Task: estimate the vdW-DF-C09 result for PtTe2 (space group P-3m1) (remark: without LO-TO splitting).
Answer: maximum zone-center phonon frequency (no LO-TO splitting) 166 cm-1

Q: What does HSE give for Mg2Cd2TeS3 (space group Cm)?
A: The B0 is 52 GPa.

Q: What does HISS give for Ta4SiC (space group P2/m)?
A: The near-Fermi-level density of states (DOS, window half-width ≈ 0.4 eV) is 0.282 states/eV per atom and the highest phonon frequency at q = 0 for the cell used in the calculation is 627.7 cm-1.

Q: What does r²SCAN give for Hf4N (space group Cmmm) (on the lattice of Ti4N) (remark: without LO-TO splitting)?
A: The maximum zone-center phonon frequency (no LO-TO splitting) is 713 cm-1.